DFT results

With HSE06, we obtain for the C interstitial in α-Al₂O₃ (space group R-3c, No. 167) (charge +3, spin 1/2, about C1 symmetry, nucleus: Al with 6 O at 1.75 to 2.17 Å, 2.43 Å from the atom with the most spin) (remark: a lower, rearranged state exists) a ²⁷Al quadrupolar coupling constant of 4.20 MHz, an asymmetry parameter η of 0.86, a Voronoi atomic spin population ρ of 0.006 electrons, a s-orbital spin population in the atom's PAW sphere of 0.002 electrons and a site-projected net spin of p character (PAW sphere) of 0.002 electrons.